Calculated properties

r2SCAN-D4//ωB97X-D3(BJ) predicts that the gas-phase dissociative electron attachment e⁻ + TiCl3(StBu) → TiCl2(StBu) + Cl⁻ (remark: not checked against measurements) has a thermochemical reaction threshold ΔE(0 K) of 0.71 eV.

CCSD(T)//ωB97X-D3(BJ) predicts that the gas-phase ion-pair formation e⁻ + BH2(NMe2) → BH(NMe2)⁺ + H⁻ + e⁻ (remark: not checked against measurements) has a thermochemical reaction threshold ΔE(0 K) of 10.18 eV.

CCSD(T)//ωB97X-D3(BJ) predicts that the gas-phase electron-impact dissociative ionization e + GeClI → GeI⁺ + Cl + 2e (remark: not checked against measurements) has a thermochemical reaction threshold ΔE(0 K) of 11.07 eV.

PBE0-D3(BJ)//ωB97X-D3(BJ) gives the gas-phase dissociative electron attachment e⁻ + SiCl3(dmae) → SiCl2(dmae) + Cl⁻ (dmae: 2-dimethylaminoethoxo) (remark: not checked against measurements) a thermochemical reaction threshold ΔE(0 K) of 0.86 eV.

r2SCAN-D4//ωB97X-D3(BJ) predicts that the gas-phase electron-impact dissociative ionization e + TiCl2(NH2)2 → TiCl(NH2)2⁺ + Cl + 2e (remark: not checked against measurements) has a thermochemical reaction threshold ΔE(0 K) of 11.49 eV.

r2SCAN-D4//ωB97X-D3(BJ) gives the gas-phase dissociative ionization e⁻ + GeCl3(acac) → GeCl3⁺ + acac + 2 e⁻ (acac: acetylacetonato) (remark: not checked against measurements) a thermochemical reaction threshold ΔE(0 K) of 11.45 eV.

PBE0-D3(BJ)//ωB97X-D3(BJ) gives the gas-phase ion-pair formation e⁻ + IrCp(CO)(NH3) → Ir(CO)(NH3)⁺ + Cp⁻ + e⁻ (remark: not checked against measurements) a thermochemical reaction threshold ΔE(0 K) of 8.67 eV.

CCSD(T)//ωB97X-D3(BJ) gives the electron-impact fragmentation of RuO2Cl2 gas into the cation RuOCl2⁺ and the atomic anion O⁻ (remark: not checked against measurements; some of this molecule's thresholds have a large triples correction) a thermochemical reaction threshold ΔE(0 K) of 12.30 eV.

PBE0-D3(BJ)//ωB97X-D3(BJ) gives the gas-phase dissociative ionization e⁻ + SnF(OH)2 → Sn(OH)2 + F⁺ + 2 e⁻ (remark: not checked against measurements) a thermochemical reaction threshold ΔE(0 K) of 20.31 eV.

B2GP-PLYP-D3(BJ)//ωB97X-D3(BJ) predicts that the gas-phase dissociative electron attachment e⁻ + TaCl4(NHMe) → TaCl4⁻ + NHMe (remark: not checked against measurements; a ground state's spin is unsure) has a thermochemical reaction threshold ΔE(0 K) of 1.86 eV.

ωB97M-V//ωB97X-D3(BJ) predicts that the gas-phase dissociative electron attachment e⁻ + FeOCl → FeO⁻ + Cl (remark: not checked against measurements; a ground state's spin is unsure; spin-contaminated) has a thermochemical reaction threshold ΔE(0 K) of 2.37 eV.

CCSD(T)//ωB97X-D3(BJ) predicts that the electron-impact fragmentation of PdF3 gas into the cation PdF2⁺ and the atomic anion F⁻ (remark: not checked against measurements; a ground state's spin is unsure) has a thermochemical reaction threshold ΔE(0 K) of 10.10 eV.

CCSD(T)//ωB97X-D3(BJ) predicts that the gas-phase ion-pair formation e⁻ + iPrOH → CH3CH(CH2)OH⁺ (rearranged) + H⁻ + e⁻ (parent molecule: isopropanol) (remark: not checked against measurements) has a thermochemical reaction threshold ΔE(0 K) of 9.44 eV.

ωB97M-V//ωB97X-D3(BJ) gives the gas-phase dissociative ionization e⁻ + InMe2(NMe3) → InMe2 + NMe3⁺ + 2 e⁻ (remark: not checked against measurements) a thermochemical reaction threshold ΔE(0 K) of 8.41 eV.

B2GP-PLYP-D3(BJ)//ωB97X-D3(BJ) gives the gas-phase dissociative electron attachment e⁻ + Li(MeCp) → Li + MeCp⁻ (remark: not checked against measurements) a thermochemical reaction threshold ΔE(0 K) of 1.84 eV.

CCSD(T)//ωB97X-D3(BJ) predicts that the gas-phase DEA channel WO2(OH) + e⁻ → WO2⁻ + OH (remark: not checked against measurements; spin-contaminated) has a thermochemical reaction threshold ΔE(0 K) of 3.16 eV.

PBE0-D3(BJ)//ωB97X-D3(BJ) predicts that the gas-phase ion-pair formation e⁻ + GaH2(OSiMe3) → GaH2⁺ + OSiMe3⁻ + e⁻ (remark: not checked against measurements) has a thermochemical reaction threshold ΔE(0 K) of 8.88 eV.

r2SCAN-D4//ωB97X-D3(BJ) gives the gas-phase dissociative electron attachment e⁻ + AlCl2(NHMe) → AlCl2⁻ + NHMe (remark: not checked against measurements) a thermochemical reaction threshold ΔE(0 K) of 1.88 eV.

ωB97M-V//ωB97X-D3(BJ) gives the gas-phase dissociative electron attachment e⁻ + Ta(NtBu)H2 → TaH2 + NtBu⁻ (remark: not checked against measurements; a ground state's spin is unsure) a thermochemical reaction threshold ΔE(0 K) of 6.02 eV.

B2GP-PLYP-D3(BJ)//ωB97X-D3(BJ) gives the gas-phase dissociative ionization e⁻ + In(SiMe3)Cl2 → In(SiMe3)Cl⁺ (rearranged) + Cl + 2 e⁻ (remark: not checked against measurements) a thermochemical reaction threshold ΔE(0 K) of 8.77 eV.

PBE0-D3(BJ)//ωB97X-D3(BJ) predicts that the gas-phase DEA reaction CH2=CHCN + e⁻ → CH2CCN + H⁻ (parent molecule: acrylonitrile) (remark: not checked against measurements) has a thermochemical reaction threshold ΔE(0 K) of 3.68 eV.

CCSD(T)//ωB97X-D3(BJ) gives the loss of O⁻ from NiO2 on gas-phase electron attachment to leave neutral NiO (remark: not checked against measurements; a ground state's spin is unsure) a thermochemical reaction threshold ΔE(0 K) of 1.27 eV.

ωB97M-V//ωB97X-D3(BJ) gives the gas-phase dissociative electron attachment e⁻ + ZnEt(NiPr2) → ZnEt⁻ + NiPr2 (remark: not checked against measurements) a thermochemical reaction threshold ΔE(0 K) of 2.29 eV.

r2SCAN-D4//ωB97X-D3(BJ) gives the gas-phase dissociative electron attachment e⁻ + Ta(NEt)Cl3 → TaCl3 + NEt⁻ (remark: not checked against measurements; a ground state's spin is unsure) a thermochemical reaction threshold ΔE(0 K) of 5.75 eV.

r2SCAN-D4//ωB97X-D3(BJ) gives the gas-phase dissociative electron attachment e⁻ + Se(OH)(OEt) → Se(OH) + OEt⁻ (remark: not checked against measurements) a thermochemical reaction threshold ΔE(0 K) of 0.76 eV.

B2GP-PLYP-D3(BJ)//ωB97X-D3(BJ) gives the gas-phase dissociative ionization e⁻ + NbF5(C2H4) → NbF5⁺ + C2H4 + 2 e⁻ (remark: not checked against measurements) a thermochemical reaction threshold ΔE(0 K) of 13.61 eV.

r2SCAN-D4//ωB97X-D3(BJ) gives the gas-phase dissociative ionization e⁻ + NMe2 → NMe⁺ (rearranged) + CH3 + 2 e⁻ (parent molecule: dimethylaminyl radical) (remark: not checked against measurements) a thermochemical reaction threshold ΔE(0 K) of 10.51 eV.

r2SCAN-D4//ωB97X-D3(BJ) predicts that the gas-phase electron-impact dissociative ionization e + AsOI → AsI⁺ + O + 2e (remark: not checked against measurements) has a thermochemical reaction threshold ΔE(0 K) of 13.53 eV.

CCSD(T)//ωB97X-D3(BJ) gives the gas-phase dissociative ionization e⁻ + BaMe2 → BaMe⁺ + CH3 + 2 e⁻ (remark: not checked against measurements) a thermochemical reaction threshold ΔE(0 K) of 6.67 eV.

PBE0-D3(BJ)//ωB97X-D3(BJ) predicts that the gas-phase dissociative electron attachment e⁻ + Cu(NH2)(acac) → Cu(acac) + NH2⁻ (acac: acetylacetonato) (remark: not checked against measurements; the double hybrid and the other functionals disagree) has a thermochemical reaction threshold ΔE(0 K) of 1.94 eV.

ωB97M-V//ωB97X-D3(BJ) predicts that the electron-induced loss of a singly charged fluorine cation from gas-phase NbOF2 leaving neutral NbOF and 2 free electrons (remark: not checked against measurements) has a thermochemical reaction threshold ΔE(0 K) of 23.79 eV.

B2GP-PLYP-D3(BJ)//ωB97X-D3(BJ) predicts that S⁻ formation from gas-phase ScS by electron attachment with loss of atomic Sc (remark: not checked against measurements) has a thermochemical reaction threshold ΔE(0 K) of 2.84 eV.